Calculations on spinel Dy$_{2}$CdS$_{4}$ with r²SCAN+rVV10 yield a G of 23.5 GPa, a Young's modulus (Y) of 63.5 GPa, a Poisson ratio (ν) of 0.35, a theoretical density of 5.36 g/cm³, an inverse volume compressibility of 71.6 GPa and a universal anisotropy index A^U of 0.57. Experimentally, it has a density of 5.28 g/cm³ (spinel, X-ray density).

Calculations on GaSnO2F (space group P4mm) with r²SCAN yield a G of 36.9 GPa, a Young's modulus (Y) of 92.2 GPa, a Poisson ratio (ν) of 0.25, a theoretical density of 5.79 g/cm³, an inverse volume compressibility of 37.3 GPa and a universal anisotropy index A^U of 5.2.

Calculations on La$_{3}$NiRh$_{2}$In$_{2}$Sn (space group Amm2, No. 38) with r²SCAN yield a G of 31.3 GPa, a Young's modulus (Y) of 84.0 GPa, a Poisson ratio (ν) of 0.34, a theoretical density of 8.35 g/cm³, an inverse volume compressibility of 88.8 GPa and a universal anisotropy index A^U of 0.25.

With r²SCAN, we obtain for CeNi$_{9}$In$_{2}$ (space group P4/mbm, No. 127) a G of 69.5 GPa, a Young's modulus (Y) of 182 GPa, a Poisson ratio (ν) of 0.31, a theoretical density of 9.22 g/cm³, an inverse volume compressibility of 157 GPa and a universal anisotropy index A^U of 0.18.

Calculations on MoP$_{2}$O$_{7}$ (space group P2$_{1}$, No. 4) with r²SCAN+U yield a G of 35.9 GPa, a Young's modulus (Y) of 91.3 GPa, a Poisson ratio (ν) of 0.27, a theoretical density of 3.25 g/cm³, an inverse volume compressibility of 55.9 GPa and a universal anisotropy index A^U of 4.7.

With r²SCAN, we obtain for HfFeRuGe (space group F-43m) a G of 110 GPa, a Young's modulus (Y) of 283 GPa, a Poisson ratio (ν) of 0.29, a theoretical density of 12 g/cm³, an inverse volume compressibility of 220 GPa and a universal anisotropy index A^U of 0.02.

Calculations on C$_{7}$H$_{7}$ClCuNO$_{2}$ (space group P2$_{1}$/c, No. 14) with r²SCAN+rVV10 yield a G of 7.9 GPa, a Young's modulus (Y) of 20.8 GPa, a Poisson ratio (ν) of 0.32, a theoretical density of 2.09 g/cm³, an inverse volume compressibility of 16.8 GPa and a universal anisotropy index A^U of 5.4.

Calculations on C$_{13}$H$_{14}$MnNO$_{3}$ (space group C2, No. 5) with r²SCAN+rVV10 yield a G of 6.0 GPa, a Young's modulus (Y) of 15.7 GPa, a Poisson ratio (ν) of 0.30, a theoretical density of 1.65 g/cm³, an inverse volume compressibility of 13.1 GPa and a universal anisotropy index A^U of 0.28.

Calculations on IrAsS (space group Pmn2$_{1}$, No. 31) with r²SCAN yield a G of 106 GPa, a Young's modulus (Y) of 264 GPa, a Poisson ratio (ν) of 0.25, a theoretical density of 9.79 g/cm³, an inverse volume compressibility of 172 GPa and a universal anisotropy index A^U of 0.50. In experiments on IrAsS (pyrite-type derivative), the density is 10.23 g/cm³ (298 K, X-ray density).

With r²SCAN, we obtain for Nb$_{10}$Si$_{6}$C (space group P$\bar{3}$1m, No. 162) a G of 127 GPa, a Young's modulus (Y) of 318 GPa, a Poisson ratio (ν) of 0.25, a theoretical density of 7.08 g/cm³, an inverse volume compressibility of 212 GPa and a universal anisotropy index A^U of 0.07.

With r²SCAN, we obtain for MgTi$_{4}$InN$_{2}$ (space group P$\bar{6}$m2, No. 187) a G of 88.2 GPa, a Young's modulus (Y) of 214 GPa, a Poisson ratio (ν) of 0.21, a theoretical density of 5.13 g/cm³, an inverse volume compressibility of 125 GPa and a universal anisotropy index A^U of 0.06.

With r²SCAN, we obtain for TaNbGaC (space group P$\bar{3}$m1, No. 164) a G of 117 GPa, a Young's modulus (Y) of 294 GPa, a Poisson ratio (ν) of 0.25, a theoretical density of 10.3 g/cm³, an inverse volume compressibility of 200 GPa and a universal anisotropy index A^U of 0.30.

Calculations on Ca$_{3}$TiTa$_{3}$N$_{8}$ (space group R$\bar{3}$m, No. 166) with r²SCAN yield a G of 139 GPa, a Young's modulus (Y) of 336 GPa, a Poisson ratio (ν) of 0.21, a theoretical density of 7.31 g/cm³, an inverse volume compressibility of 188 GPa and a universal anisotropy index A^U of 0.28.

Calculations on CsBe$_{2}$(HPO$_{4}$)(PO$_{4}$) (space group P$\bar{1}$, No. 2) with r²SCAN yield a G of 42.1 GPa, a Young's modulus (Y) of 101 GPa, a Poisson ratio (ν) of 0.20, a theoretical density of 3.32 g/cm³, an inverse volume compressibility of 54.0 GPa and a universal anisotropy index A^U of 0.37.

With r²SCAN, we obtain for Ba6IrPdAu2 (space group R3) a G of 9.1 GPa, a Young's modulus (Y) of 24.2 GPa, a Poisson ratio (ν) of 0.33, a theoretical density of 6.13 g/cm³, an inverse volume compressibility of 24.1 GPa and a universal anisotropy index A^U of 0.21.

Calculations on V$_{6}$AuSi (space group Pm$\bar{3}$, No. 200) with r²SCAN yield a G of 102 GPa, a Young's modulus (Y) of 263 GPa, a Poisson ratio (ν) of 0.29, a theoretical density of 8.13 g/cm³, an inverse volume compressibility of 205 GPa and a universal anisotropy index A^U of 0.10.